First-principles data

According to PBE, a (001)-cut slab of WMo2Si6 (~10 Å thick ({100} of the parent tetragonal lattice), outermost Mo replaced by Ti) has a density of states N(E) averaged over approximately EF ± 0.2 eV of 0.581 states/eV per atom, a degree of spin polarisation around EF of 6.46 % and a maximum site-projected spin moment of 0.097 μB.